wolframite-type MnReO4 (P2/c) by r2SCAN+U → Mn 3d orbital occupancy per atom 5.1, centroid of the occupied Mn 3d PDOS (E_VBM = 0) -3.56 eV, Re 5d orbital occupancy per atom 4.1, centroid of the occupied Re 5d PDOS (E_VBM = 0) -5.94 eV, O 2p orbital occupancy per atom 4.9, centroid of the occupied O 2p PDOS (E_VBM = 0) -5.23 eV
La6IrZn5 (Cmmm) by r2SCAN → La 5d orbital occupancy per atom 2.6, DOS-weighted average of E − EF over occupied La 5d states -1.86 eV, La 4f orbital occupancy per atom 0.2, DOS-weighted average of E − EF over occupied La 4f states -1.25 eV, Ir 5d orbital occupancy per atom 8.0, DOS-weighted average of E − EF over occupied Ir 5d states -2.52 eV
PrAl3Br12 (P3121, #152) by r2SCAN+rVV10 → Pr 5d orbital occupancy per atom 1.7, Al 3p orbital occupancy per atom 1.5, Br 4p orbital occupancy per atom 5.3, centroid of the occupied Br 4p PDOS (E_VBM = 0) -1.72 eV
BaPdPtBi2 (P21/m, #11) by r2SCAN+rVV10 → Bi 6s orbital occupancy per atom 1.8, DOS-weighted average of E − EF over occupied Bi 6s states -11.21 eV, Bi 6p orbital occupancy per atom 3.6, DOS-weighted average of E − EF over occupied Bi 6p states -3.15 eV
Hf3Pt12Zn (P4/mmm, #123) by r2SCAN → Hf 5d orbital occupancy per atom 2.9, DOS-weighted average of E − EF over occupied Hf 5d states -3.92 eV, Pt 5d orbital occupancy per atom 9.0, DOS-weighted average of E − EF over occupied Pt 5d states -3.60 eV, Zn 3d orbital occupancy per atom 10, DOS-weighted average of E − EF over occupied Zn 3d states -7.04 eV
NiZr6Cl15 (Im-3m, #229) by r2SCAN → Ni 3d orbital occupancy per atom 8.6, DOS-weighted average of E − EF over occupied Ni 3d states -3.62 eV, Zr 4d orbital occupancy per atom 2.5, DOS-weighted average of E − EF over occupied Zr 4d states -4.14 eV, Cl 3p orbital occupancy per atom 5.4, DOS-weighted average of E − EF over occupied Cl 3p states -5.23 eV
Au2Zn (P63/mmc) by r2SCAN → Au 5d orbital occupancy per atom 9.8, DOS-weighted average of E − EF over occupied Au 5d states -4.79 eV, Zn 3d orbital occupancy per atom 10, DOS-weighted average of E − EF over occupied Zn 3d states -7.76 eV
Cu3Al (P4/mmm, #123) by r2SCAN → Cu 3d orbital occupancy per atom 9.7, DOS-weighted average of E − EF over occupied Cu 3d states -3.53 eV, Al 3p orbital occupancy per atom 2.7, DOS-weighted average of E − EF over occupied Al 3p states -4.12 eV
C16H28N10NiO10 (P-1) by r2SCAN+rVV10 → N 2p orbital occupancy per atom 3.2, centroid of the occupied N 2p PDOS (E_VBM = 0) -5.12 eV, H 1s orbital occupancy per atom 0.5, centroid of the occupied H 1s PDOS (E_VBM = 0) -6.94 eV
AgCuPO4 (I-4, #82) by r2SCAN+U → O 2p orbital occupancy per atom 5.1, centroid of the occupied O 2p PDOS (E_VBM = 0) -4.03 eV
Ba6Se3I2 (C2/m, #12) by r2SCAN+rVV10 → Ba 5p orbital occupancy per atom 6.0, DOS-weighted average of E − EF over occupied Ba 5p states -14.87 eV, Se 4p orbital occupancy per atom 5.4, DOS-weighted average of E − EF over occupied Se 4p states -3.80 eV, I 5p orbital occupancy per atom 5.7, DOS-weighted average of E − EF over occupied I 5p states -5.55 eV
SrEu2NpO6 (C2/m, #12) by r2SCAN+U → Eu 5d orbital occupancy per atom 1.0, DOS-weighted average of E − EF over occupied Eu 5d states -3.79 eV, Eu 4f orbital occupancy per atom 6.6, DOS-weighted average of E − EF over occupied Eu 4f states -0.63 eV, Np 6d orbital occupancy per atom 1.6, DOS-weighted average of E − EF over occupied Np 6d states -4.49 eV
Ac(OH)2Cl (P21/m, #11) by r2SCAN → Ac 6d orbital occupancy per atom 1.1, centroid of the occupied Ac 6d PDOS (E_VBM = 0) -2.18 eV, Ac 5f orbital occupancy per atom 0.4, centroid of the occupied Ac 5f PDOS (E_VBM = 0) -1.87 eV, O 2p orbital occupancy per atom 4.9, centroid of the occupied O 2p PDOS (E_VBM = 0) -2.14 eV
Ba2V5O9 (P4/mmm) by r2SCAN+U → Ba 5p orbital occupancy per atom 5.9, DOS-weighted average of E − EF over occupied Ba 5p states -11.94 eV, V 3d orbital occupancy per atom 3.2, DOS-weighted average of E − EF over occupied V 3d states -3.08 eV, O 2p orbital occupancy per atom 5.0, DOS-weighted average of E − EF over occupied O 2p states -4.43 eV
Cr4Mn5 (I4/mmm, #139) by r2SCAN → Cr 3d orbital occupancy per atom 5.0, DOS-weighted average of E − EF over occupied Cr 3d states -2.51 eV, Mn 3d orbital occupancy per atom 5.6, DOS-weighted average of E − EF over occupied Mn 3d states -3.46 eV
α-Zn3(PO4)2 (C2/c) by r2SCAN → Zn 3d orbital occupancy per atom 9.9, centroid of the occupied Zn 3d PDOS (E_VBM = 0) -4.03 eV, P 3p orbital occupancy per atom 1.0, centroid of the occupied P 3p PDOS (E_VBM = 0) -5.16 eV, O 2p orbital occupancy per atom 5.2, centroid of the occupied O 2p PDOS (E_VBM = 0) -3.03 eV
BaMgAs2 (I4/mmm) by r2SCAN+rVV10 → Ba 5p orbital occupancy per atom 6.0, DOS-weighted average of E − EF over occupied Ba 5p states -13.14 eV, As 4s orbital occupancy per atom 1.8, DOS-weighted average of E − EF over occupied As 4s states -10.02 eV, As 4p orbital occupancy per atom 4.4, DOS-weighted average of E − EF over occupied As 4p states -1.98 eV
Ca3Cu3Ge (C2/m) by r2SCAN → Cu 3d orbital occupancy per atom 9.8, DOS-weighted average of E − EF over occupied Cu 3d states -2.99 eV, Ge 4s orbital occupancy per atom 1.7, DOS-weighted average of E − EF over occupied Ge 4s states -8.38 eV, Ge 4p orbital occupancy per atom 3.9, DOS-weighted average of E − EF over occupied Ge 4p states -2.41 eV
LaNiRhGaSb (P4/nmm, #129) by r2SCAN → La 5d orbital occupancy per atom 2.3, DOS-weighted average of E − EF over occupied La 5d states -2.50 eV, La 4f orbital occupancy per atom 0.2, DOS-weighted average of E − EF over occupied La 4f states -1.82 eV, Ni 3d orbital occupancy per atom 8.9, DOS-weighted average of E − EF over occupied Ni 3d states -1.79 eV
VRu2Ir (Ama2, #40) by r2SCAN → V 3d orbital occupancy per atom 3.8, DOS-weighted average of E − EF over occupied V 3d states -2.09 eV, Ru 4d orbital occupancy per atom 7.2, DOS-weighted average of E − EF over occupied Ru 4d states -2.90 eV, Ir 5d orbital occupancy per atom 7.8, DOS-weighted average of E − EF over occupied Ir 5d states -3.64 eV
BaCaCu2As2 (P-3m1) by r2SCAN → As 4p orbital occupancy per atom 4.7, DOS-weighted average of E − EF over occupied As 4p states -3.09 eV
LiSrTa2O6F (Imma, #74) by r2SCAN → Ta 5d orbital occupancy per atom 2.3, centroid of the occupied Ta 5d PDOS (E_VBM = 0) -3.58 eV, O 2p orbital occupancy per atom 5.0, centroid of the occupied O 2p PDOS (E_VBM = 0) -2.15 eV, F 2p orbital occupancy per atom 5.8, centroid of the occupied F 2p PDOS (E_VBM = 0) -3.06 eV
Pb2CrO4(TeO3) (P21/c, #14) by r2SCAN → Te 5s orbital occupancy per atom 1.4, centroid of the occupied Te 5s PDOS (E_VBM = 0) -8.17 eV, Te 5p orbital occupancy per atom 1.9, centroid of the occupied Te 5p PDOS (E_VBM = 0) -4.10 eV, O 2p orbital occupancy per atom 4.8, centroid of the occupied O 2p PDOS (E_VBM = 0) -2.65 eV
MnCoAl2 (P4/mmm, #123) by r2SCAN → Mn 3d orbital occupancy per atom 5.9, DOS-weighted average of E − EF over occupied Mn 3d states -2.67 eV, Co 3d orbital occupancy per atom 8.0, DOS-weighted average of E − EF over occupied Co 3d states -2.05 eV, Al 3p orbital occupancy per atom 2.4, DOS-weighted average of E − EF over occupied Al 3p states -4.14 eV